Simulation summary

Crystal  Symmetry  System  Functional  Remark  Result
amorphous In-Ga-Zn oxide (In:Ga:Zn = 4:1:1)  -  O atom (neighbours Ga at 1.96 Å (which has 5 O), In at 2.19 Å (6 O), In at 2.19 Å (5 O), In at 2.32 Å (7 O); 3.99 Å from the defect) at an O vacancy with one H 2.6 Å away (charge -1; as H on metal; the missing O was bonded to 3 In and 1 Zn; the metals nearest to the vacant site are Ga at 1.7 Å, In at 1.7 Å, In at 2.5 Å, In at 2.9 Å and Zn at 3.2 Å)  LAK on r²SCAN geometries  such values missed their lab check; a learned potential made the glass; metals trap two of the electrons, and in HSE06 such forms are almost never as stable as charge +1; the sign means little, as η is near 1  ¹⁷O NMR quadrupolar coupling parameter C_Q -2.32 MHz; electric-field-gradient (EFG) asymmetry η 0.77
GaAlSb₂ (gallium aluminum antimonide)  P4̄m2  Rh_Ga, ordered alloy  r²SCAN+rVV10  the spin is unsure; a lower state may be missing  number of unpaired spins in charge state +1 1; local magnetic moment on the Rh atom in charge state +1, within its PAW sphere 0.36 μ_B